Computed values

amorphous InGaZnO4, Zn atom (with a share of the trapped electrons; neighbours O at 1.97, 2.04 and 2.05 Å; nearest metal Ga at 2.50 Å; 4.31 Å from the defect) at interstitial H (charge -1; as a hydroxyl; nearest metals Ga at 2.2 Å, Zn at 2.3 Å, Ga at 2.7 Å, Ga at 2.7 Å and In at 3.0 Å) / r2SCAN ΔSCF (remark: not checked against measurements; a learned potential made the glass; metals trap two of the electrons, and in HSE06 such forms are almost never as stable as charge +1; without the cell's charged background, about 0.2 eV higher per unit of positive charge) / Zn 2p core-level binding energy shift relative to the Zn average in the defect-free film: 0.10 eV